Computed values

We ran r2SCAN-D4/SMD//B3LYP-D4 with 12 explicit outer waters on the reaction [InF2(H2O)4]⁺ + F⁻ ⇌ [InF3(H2O)3] + H2O in aqueous solution (remark: the same calculation in ωB97M-V/SMD missed its lab check; the method's mean absolute error on like measurements is 1.9 log units) and found that its common logarithm of the equilibrium binding constant at 25 °C is 2.2.
When [In(C6H4O2)(H2O)4]⁺(aq) + C6H4O2²⁻(aq) ⇌ [In(C6H4O2)2(H2O)2]⁻(aq) + 2 H2O (ligand, in any protonation state: catecholate) is calculated with PBE0-D3(BJ)/SMD//B3LYP-D4 with 12 explicit outer waters (remark: the same calculation in ωB97M-V/SMD missed its lab check; the method's mean absolute error on like measurements is 2.2 log units), the common logarithm of the equilibrium binding constant at 25 °C is 14.2.
We ran LC-ωPBE-D3(BJ)/SMD//B3LYP-D4 with no outer waters on the reaction of [Al(H2O)6]³⁺ with NCS⁻ in water to give [Al(NCS)(H2O)5]²⁺ and H2O (ligand, in any protonation state: thiocyanate) (remark: the same calculation in ωB97M-V/SMD missed its lab check; the method's mean absolute error on like measurements is 8.8 log units) and found that its common logarithm of the equilibrium binding constant at 25 °C is 8.2.
We ran r2SCAN-D4/SMD//B3LYP-D4 with no outer waters on the aqueous equilibrium [Co(H2O)6]²⁺ + C6H5O⁻ ⇌ [Co(C6H5O)(H2O)5]⁺ + H2O (ligand, in any protonation state: phenolate) (remark: the same calculation in ωB97M-V/SMD missed its lab check; the method's mean absolute error on like measurements is 8.8 log units) and found that its common logarithm of the equilibrium binding constant at 25 °C is 9.5.
We ran LC-ωPBE-D3(BJ)/SMD//B3LYP-D4 with no outer waters on the aqueous-phase conversion of [La(H2O)9]³⁺ to [La(NH2OH)(H2O)7]³⁺ by uptake of neutral NH2OH and loss of 2 H2O (ligand, in any protonation state: hydroxylamine) (remark: the same calculation in ωB97M-V/SMD missed its lab check; the method's mean absolute error on like measurements is 8.8 log units) and found that its common logarithm of the equilibrium binding constant at 25 °C is -0.4.
We ran r2SCAN-D4/SMD//B3LYP-D4 with 12 explicit outer waters on the aqueous equilibrium [Hg(NH3)3(H2O)2]²⁺ + NH3 ⇌ [Hg(NH3)4]²⁺ + 2 H2O (remark: the same calculation in ωB97M-V/SMD missed its lab check; the method's mean absolute error on like measurements is 1.9 log units) and found that its common logarithm of the equilibrium binding constant at 25 °C is 0.4.
When the aqueous equilibrium [Au(H2O)2]⁺ + Cl⁻ ⇌ [AuCl(H2O)] + H2O is calculated with r2SCAN-D4/SMD//B3LYP-D4 with 12 explicit outer waters (remark: the same calculation in ωB97M-V/SMD missed its lab check; the method's mean absolute error on like measurements is 1.9 log units), the common logarithm of the equilibrium binding constant at 25 °C is 6.5.
When the aqueous equilibrium [Fe(H2O)6]²⁺ + C2H4NO2⁻ ⇌ [Fe(C2H4NO2)(H2O)4]⁺ + 2 H2O (ligand, in any protonation state: glycinate) is calculated with PBE0-D3(BJ)/SMD//B3LYP-D4 with 12 explicit outer waters (remark: the same calculation in ωB97M-V/SMD missed its lab check; the method's mean absolute error on like measurements is 2.2 log units), the common logarithm of the equilibrium binding constant at 25 °C is 5.8.
When the aqueous equilibrium [Pt(H2O)4]²⁺ + C3H4N2 ⇌ [Pt(C3H4N2)(H2O)3]²⁺ + H2O (ligand, in any protonation state: pyrazole) is calculated with PBE0-D3(BJ)/SMD//B3LYP-D4 with 12 explicit outer waters (remark: the same calculation in ωB97M-V/SMD missed its lab check; the method's mean absolute error on like measurements is 2.2 log units), the common logarithm of the equilibrium binding constant at 25 °C is 13.2.
When the aqueous equilibrium [In(H2O)6]³⁺ + C3H6NO2⁻ ⇌ [In(C3H6NO2)(H2O)4]²⁺ + 2 H2O (ligand, in any protonation state: L-alaninate) is calculated with ωB97M-V/SMD//B3LYP-D4 with no outer waters (remark: this method missed its lab check; the method's mean absolute error on like measurements is 8.1 log units), the common logarithm of the equilibrium binding constant at 25 °C is 19.0 and the standard reaction Gibbs energy at 25 °C is -108.2 kJ mol⁻¹.
When the aqueous-phase ligand exchange [Fe(C2H3O2)(H2O)5]²⁺ + C2H3O2⁻ → [Fe(C2H3O2)2(H2O)4]⁺ + H2O (ligand, in any protonation state: acetate) is calculated with ωB97M-V/C-PCM//B3LYP-D4 with no outer waters (remark: the same calculation in ωB97M-V/SMD missed its lab check), the common logarithm of the equilibrium binding constant at 25 °C is 19.2.
We ran DLPNO-CCSD(T)/CBS//B3LYP-D4 plus ωB97M-V/SMD solvation with no outer waters on the reaction of [Ga(H2O)6]³⁺ with C6H5O⁻ in water to give [Ga(C6H5O)(H2O)5]²⁺ and H2O (ligand, in any protonation state: phenolate) (remark: the same calculation in ωB97M-V/SMD missed its lab check; the method's mean absolute error on like measurements is 9.5 log units) and found that its common logarithm of the equilibrium binding constant at 25 °C is 18.0.
We ran r2SCAN-D4/SMD//B3LYP-D4 with 12 explicit outer waters on the reaction of [Fe(H2O)6]³⁺ with C6H4N3⁻ in water to give [Fe(C6H5N3)(OH)(H2O)4]²⁺ and H2O (ligand, in any protonation state: benzotriazole) (remark: the same calculation in ωB97M-V/SMD missed its lab check; the method's mean absolute error on like measurements is 1.9 log units; a structure keeps a stray imaginary mode) and found that its common logarithm of the equilibrium binding constant at 25 °C is 6.1.
We ran PBE0-D3(BJ)/SMD//B3LYP-D4 with 12 explicit outer waters on Zn(H2PO4)(H2O)5+ + H2PO4- = Zn(H2PO4)2(H2O)3 + 2 H2O (in aqueous solution) (ligand, in any protonation state: phosphate) (remark: the same calculation in ωB97M-V/SMD missed its lab check; the method's mean absolute error on like measurements is 2.2 log units) and found that its common logarithm of the equilibrium binding constant at 25 °C is 1.8.
We ran ωB97M-V/SMD//B3LYP-D4 with 12 explicit outer waters on the complexation reaction [NbCl5(H2O)] + Cl⁻ ⇌ [NbCl6]⁻ + H2O in aqueous solution (remark: this method missed its lab check; the method's mean absolute error on like measurements is 1.8 log units) and found that its common logarithm of the equilibrium binding constant at 25 °C is -5.6 and its standard reaction Gibbs energy at 25 °C is 31.9 kJ mol⁻¹.
We ran ωB97M-V/C-PCM//B3LYP-D4 with no outer waters on the aqueous equilibrium [Ce(HO2)(H2O)7]³⁺ + HO2⁻ ⇌ [Ce(HO2)2(H2O)5]²⁺ + 2 H2O (ligand, in any protonation state: peroxide) (remark: the same calculation in ωB97M-V/SMD missed its lab check) and found that its common logarithm of the equilibrium binding constant at 25 °C is 31.2.
When the ligand substitution reaction [Ga(H2O)6]³⁺ + C5H5N → [Ga(C5H5N)(H2O)5]³⁺ + H2O in water (ligand, in any protonation state: pyridine) is calculated with ωB97M-V/C-PCM//B3LYP-D4 with no outer waters (remark: the same calculation in ωB97M-V/SMD missed its lab check), the common logarithm of the equilibrium binding constant at 25 °C is 5.7.
We ran LC-ωPBE-D3(BJ)/SMD//B3LYP-D4 with no outer waters on the aqueous equilibrium [Ni(H2O)6]²⁺ + C4H2O4²⁻ ⇌ [Ni(C4H2O4)(H2O)5] + H2O (ligand, in any protonation state: maleate) (remark: the same calculation in ωB97M-V/SMD missed its lab check; the method's mean absolute error on like measurements is 8.8 log units) and found that its common logarithm of the equilibrium binding constant at 25 °C is 12.0.
We ran LC-ωPBE-D3(BJ)/SMD//B3LYP-D4 with no outer waters on the aqueous equilibrium [LaCl(H2O)7]²⁺ + Cl⁻ ⇌ [LaCl2(H2O)7]⁺ (remark: the same calculation in ωB97M-V/SMD missed its lab check; the method's mean absolute error on like measurements is 8.8 log units) and found that its common logarithm of the equilibrium binding constant at 25 °C is 3.5.
When the formation of [Zn(C3H4N2)(H2O)5]²⁺ from [Zn(H2O)6]²⁺ and C3H4N2 in aqueous solution with release of H2O (ligand, in any protonation state: imidazole) is calculated with DLPNO-CCSD(T)/CBS//B3LYP-D4 plus ωB97M-V/SMD solvation with no outer waters (remark: the same calculation in ωB97M-V/SMD missed its lab check; the method's mean absolute error on like measurements is 9.5 log units), the common logarithm of the equilibrium binding constant at 25 °C is 3.0.
We ran LC-ωPBE-D3(BJ)/SMD//B3LYP-D4 with no outer waters on the displacement of 2 H2O from [Ga(C2H4NO2)(H2O)4]²⁺(aq) by C2H4NO2⁻(aq) to form [Ga(C2H4NO2)2(H2O)2]⁺(aq) (ligand, in any protonation state: glycinate) (remark: the same calculation in ωB97M-V/SMD missed its lab check; the method's mean absolute error on like measurements is 8.8 log units) and found that its common logarithm of the equilibrium binding constant at 25 °C is 21.3.
When the reaction of [Al(H2O)6]³⁺ with C3H6NO2⁻ in water to give [Al(C3H7NO2)(OH)(H2O)4]²⁺ and H2O (ligand, in any protonation state: β-alaninate) is calculated with DLPNO-CCSD(T)/CBS//B3LYP-D4 plus ωB97M-V/SMD solvation with no outer waters (remark: the same calculation in ωB97M-V/SMD missed its lab check; the method's mean absolute error on like measurements is 9.5 log units), the common logarithm of the equilibrium binding constant at 25 °C is 21.6.
We ran PBE0-D3(BJ)/SMD//B3LYP-D4 with no outer waters on the reaction of [Al(H2O)6]³⁺ with H2NSO3⁻ in water to give [Al(H2NSO3)(H2O)5]²⁺ and H2O (ligand, in any protonation state: sulfamate) (remark: the same calculation in ωB97M-V/SMD missed its lab check; the method's mean absolute error on like measurements is 8.8 log units) and found that its common logarithm of the equilibrium binding constant at 25 °C is 4.8.
We ran ωB97M-V/SMD//B3LYP-D4 with 12 explicit outer waters plus a DLPNO-CCSD(T) correction found without them on the complexation reaction [BiCl3(H2O)3] + Cl⁻ ⇌ [BiCl4(H2O)2]⁻ + H2O in aqueous solution (remark: the same calculation in ωB97M-V/SMD missed its lab check; the method's mean absolute error on like measurements is 2.3 log units) and found that its common logarithm of the equilibrium binding constant at 25 °C is 1.9.